Computed values

DFT-PBEsol predicts that Ti3AsN2 in P63/mmc has a ΔE_f of -1.56 eV atom⁻¹.

PET-OMat-S+D3(BJ) (machine-learned potential) gives Sn2HfS3Se3 in P3m1 a ΔE_f of -0.80 eV atom⁻¹.

HSE06+D3(BJ) gives S5 Ta2 Te1 W1 in P3m1, #156 a ΔE_f of -1.00 eV atom⁻¹.

MS-PBEl predicts that ZrPdNiSi2 in I-4m2 has a theoretical energy band gap of 0.00 eV.

DD-RSH-CAM+SOC gives Ba2 Be1 N2 in I4/mmm, #139 (uniaxial [100] strain of -1.5%) a theoretical direct gap E_g,dir of 2.082 eV.

DFT-PBEsol gives K2AuAs in Cmcm a bulk modulus of 23 GPa.

SevenNet-l3i5 (machine-learned potential) predicts that Mg3Hf3Ni5Pd in Cmm2 has a VRH shear modulus G of 38.13 GPa, a VRH Young's modulus of 100.9 GPa, a highest Γ-point phonon frequency of the simulation cell of 246.1 cm^-1, a mixing enthalpy with respect to P4/mmm MgHfPd2 and P4/mmm MgHfNi2 of 0.946 meV per atom, a Voigt-Reuss-Hill Poisson ratio ν_VRH of 0.324 and a v_L (polycrystal) of 4.104 km/s.

DFT-HSE06 predicts that Co1 F6 Fr1 in R-3, #148 has a ΔE_f of -1.88 eV atom⁻¹.

r2SCAN+D3(BJ) gives kesterite Cu2ZnSnSe4 (uniaxial [001] strain of -2%) an E(ε) − E(0) of 1.265 meV per atom and a σ (uniaxial, tension positive) of -0.872 GPa.

DFT-PBEsol gives CsK3S2 in P-4m2 a minimum optical phonon frequency ω_min at the Γ point (imaginary modes negative) of 56.61 cm^-1, an orientationally averaged electronic relative permittivity ε_r,∞ of 3.322, a direction-averaged n(0) of 1.823 and a birefringence n_∥ − n_⊥ relative to the optic axis of 0.004.

DFT-HSE06 gives ordered MgS0.6Se0.4 in Cm, #8 (+2.4% (001) biaxial strain, out-of-plane dimension fixed) a theoretical energy band gap of 3.67 eV.

DFT-HSE06 predicts that ordered AlP0.25As0.5Sb0.25 in P-42m, #111 (uniaxial [110] strain of +1.2%) has a theoretical energy band gap of 1.22 eV.

DFT-HSE06 gives Ba2AuCu in Fm-3m (on the lattice of Ca2AuCu) a theoretical energy band gap of 0.00 eV.

DFT (LDA) predicts that Mo5 Ta1 in C2/m, #12 has a theoretical energy band gap of 0.00 eV.

rVV10 gives As1 Ba2 P1 S6 in R3, #146 a ΔE_f of -1.17 eV atom⁻¹.

PET-OMat-S (machine-learned potential) gives Co1 In1 Ni2 Pd1 in P3m1, #156 an elastic modulus C44 of 43.75 GPa, a Voigt-Reuss-Hill Poisson ratio ν_VRH of 0.381, a v_L (polycrystal) of 4.423 km/s, a shear sound speed (polycrystalline) of 1.937 km/s and a Debye temperature from elastic wave velocities of 264.6 K.

DFT-PBEsol predicts that Cs2GeCl4Br2 in I4/mmm has an average electron effective mass of 0.52 m_0.

DFT-PBEsol gives ordered Mg0.75Cd0.25O in Imm2, #44 a cell volume per atom of 12.2 Å³/atom.

RS-DDH gives Ca1 Pb1 Sr2 Te4 in P2/m, #10 (uniaxial [001] strain of +0.5%) a theoretical energy band gap of 2.90 eV.

LDA (VWN) gives Al1 Li1 Te2 in P-3m1, #164 a harmonic mean of the directional hole effective masses of 0.344 m_0.

DFT-HSE06 predicts that Bi1 In2 Sb1 Te6 in Pm, #6 has a theoretical direct gap E_g,dir of 0.637 eV.

DFT-r2SCAN predicts that As1 N3 Zn2 in Cmc2_1, #36 has a cell volume per atom of 11.5 Å³/atom.

MEAM (force field) predicts that Mn1 Ni4 in Immm, #71 has a minimum optical phonon frequency ω_min at the Γ point (imaginary modes negative) of 128.1 cm^-1.

DFT-r2SCAN gives stannite-type Ag2ZnGeS4 a lattice constant a of 5.321 Å, a lattice parameter c of 12.12 Å, a density ρ of 4.666 g cm⁻³, a mean nearest-neighbour distance of 2.330 Å and a mean S–neighbor distance (4 nearest neighbors) of 2.421 Å. Measurements on it find a = 5.75, c = 10.343 Å (tetragonal). Measurements on Ag2ZnGeS4 (tetragonal) find a density of 4.6799 g/cm³ (calculated from X-ray cell).